crystal & symmetry & case & theory & remark & result \\
\hline
TeP2 & P-3m1 & at 1 GPa & TASK & - & density of states within about 0.2 eV of the Fermi level 0.151 states/eV per atom \\
Sc2TiCu & P4/mmm & - & PBEsol & - & density of states within about 0.2 eV of the Fermi level 1.097 states/eV per atom; mean Fermi velocity 2.521 10⁵ m/s \\
tetragonal La$_2$RhPt$_3$Sn$_4$ & P$\bar{4}$m2, tetragonal & at 6 GPa & LDA & - & density of states within about 0.2 eV of the Fermi level 0.639 states/eV per atom \\
orthorhombic In$_3$S$_4$ & Cmmm, orthorhombic & uniaxial ε_[010] = -3%, ε$_⊥$ = 0 & PBEsol & - & density of states within about 0.2 eV of the Fermi level 0.135 states/eV per atom; uniaxial stress, positive in tension -4.328 GPa \\
Co4CuPt3 & Cm & - & r2SCAN & - & density of states within about 0.2 eV of the Fermi level 0.626 states/eV per atom; spin polarisation near the Fermi level -56.89 %; largest spin moment on one atom 2.060 μB \\
orthorhombic Ni$_2$CuSn & Pmmn, orthorhombic & - & WC & - & density of states within about 0.2 eV of the Fermi level 0.525 states/eV per atom \\
Co3Pt2Fe3 & R-3m & - & r2SCAN & - & density of states within about 0.2 eV of the Fermi level 0.647 states/eV per atom; spin polarisation near the Fermi level -59.03 %; largest spin moment on one atom 3.169 μB \\
Ti$_2$InN MAX phase & - & uniaxially strained by -2.4% along [1$\bar{1}$00] & WC & - & density of states within about 0.2 eV of the Fermi level 0.496 states/eV per atom \\
Ta2SnTe6 & C2/m & - & optB86b-vdW & - & density of states within about 0.2 eV of the Fermi level 0.485 states/eV per atom \\
monoclinic Zr$_4$FeNiBi$_2$ & Pm, monoclinic & - & PBEsol & - & density of states within about 0.2 eV of the Fermi level 0.790 states/eV per atom \\
tetragonal Sc$_2$FeGaC & P4/mmm, tetragonal & - & PBEsol & - & density of states within about 0.2 eV of the Fermi level 0.624 states/eV per atom \\
tetragonal Ba$_2$NiPtRu$_2$Ge$_4$ & P$\bar{4}$m2, tetragonal & +2.25% isotropic strain within the (001) plane & rSCAN & - & density of states within about 0.2 eV of the Fermi level 0.418 states/eV per atom \\
monoclinic RhCu$_4$Al$_5$ & C2/m, monoclinic & under biaxial strain of +4.5% in the (010) plane, other dimensions fixed & HISS & - & density of states within about 0.2 eV of the Fermi level 0.235 states/eV per atom; energy relative to the unstrained cell 47.66 meV/atom; mean in-plane stress, positive in tension 10.59 GPa \\
Sc2SbSe & R-3m & -1.2% biaxial strain in the (11-20) plane & r2SCAN & - & density of states within about 0.2 eV of the Fermi level 0.471 states/eV per atom; mean Fermi velocity 5.058 10⁵ m/s; energy relative to the unstrained cell 3.180 meV/atom; mean in-plane stress, positive in tension -1.895 GPa \\
MoSn2S4Se2 & C2/m & - & rev-vdW-DF2 & - & density of states within about 0.2 eV of the Fermi level 0.558 states/eV per atom \\
hexagonal ZrMoS$_2$Te$_2$ & P$\bar{6}$m2, hexagonal & - & HSE12 & - & density of states within about 0.2 eV of the Fermi level 0.391 states/eV per atom \\
monoclinic SeTe & C2/m, monoclinic & -1% isotropic strain within the (001) plane & optPBE-vdW & - & density of states within about 0.2 eV of the Fermi level 0.312 states/eV per atom; mean Fermi velocity 7.502 10⁵ m/s; energy relative to the unstrained cell 1.061 meV/atom; mean in-plane stress, positive in tension -0.542 GPa \\
VCu7 & Fm-3m & - & PBEsol+SOC & - & density of states within about 0.2 eV of the Fermi level 0.633 states/eV per atom; largest spin moment on one atom 2.071 μB; largest orbital moment on one atom, in size 0.018 μB \\
tetragonal Ru$_2$RhAl$_3$ & P4/mmm, tetragonal & - & AM05 & - & density of states within about 0.2 eV of the Fermi level 0.615 states/eV per atom \\
trigonal ordered InFeS$_{0.5}$Te$_{1.5}$ & P3m1, trigonal & - & rev-vdW-DF2 & - & density of states within about 0.2 eV of the Fermi level 0.743 states/eV per atom; spin polarisation near the Fermi level -35.79 %; largest spin moment on one atom 1.573 μB \\
tetragonal Sr$_2$PtZn$_3$Ga$_4$ & P$\bar{4}$m2, tetragonal & - & r²SCAN+SOC & - & density of states within about 0.2 eV of the Fermi level 0.405 states/eV per atom \\
La2BiAs & P4/mmm & - & r2SCAN & - & density of states within about 0.2 eV of the Fermi level 0.055 states/eV per atom \\
tetragonal ordered LuW$_{0.5}$Mo$_{0.5}$ & P4mm, tetragonal & -2% isotropic strain within the (100) plane & r2SCAN & - & density of states within about 0.2 eV of the Fermi level 0.718 states/eV per atom; mean Fermi velocity 3.707 10⁵ m/s; energy relative to the unstrained cell 12.26 meV/atom; mean in-plane stress, positive in tension -4.401 GPa \\
Ge2Hg2STe3 & P4/mmm & on the lattice of Ge2Sn2STe3 & vdW-DF2 & - & density of states within about 0.2 eV of the Fermi level 0.419 states/eV per atom \\
Nb2TaAu2 & I4/mmm & on the lattice of Nb2VAu2 & PBEsol & - & density of states within about 0.2 eV of the Fermi level 0.660 states/eV per atom; shear modulus (Hill average) 82.09 GPa; Young's modulus (Hill average) 222.2 GPa; elastic constant C11 325.3 GPa; elastic constant C12 240.3 GPa; elastic constant C13 200.2 GPa \\
trigonal Ni$_2$Ag$_2$In$_5$Bi & P3m1, trigonal & at 1.5 GPa & r2SCAN & - & density of states within about 0.2 eV of the Fermi level 0.450 states/eV per atom \\
MgTi2TaO6 & R3 & -1.6% biaxial strain in the (0001) plane & r2SCAN & doubtful: the average over energy may be far from the value at the Fermi level itself, and can even change the other way & density of states within about 0.2 eV of the Fermi level 0.428 states/eV per atom \\
tetragonal CoSe (cobalt monoselenide) & I4/m, tetragonal & - & r2SCAN & - & density of states within about 0.2 eV of the Fermi level 0.734 states/eV per atom \\
vanadium aluminium carbide MAX phase & P6$_3$/mmc, hexagonal & -1.6% isotropic strain within the (11$\bar{2}$0) plane & PBEsol & - & density of states within about 0.2 eV of the Fermi level 0.537 states/eV per atom; energy relative to the unstrained cell 7.855 meV/atom; mean in-plane stress, positive in tension -6.727 GPa \\
Mn2SSe2 & R-3m & - & rev-vdW-DF2 & - & density of states within about 0.2 eV of the Fermi level 0.611 states/eV per atom; spin polarisation near the Fermi level 5.97 %; largest spin moment on one atom 3.463 μB \\
Ca2Au5Al2 & P4/mmm & - & optB88-vdW & doubtful & density of states within about 0.2 eV of the Fermi level 0.420 states/eV per atom \\
Ta3TiC2Si2 & P3m1 & - & rMS-RPBEl & - & density of states within about 0.2 eV of the Fermi level 0.397 states/eV per atom \\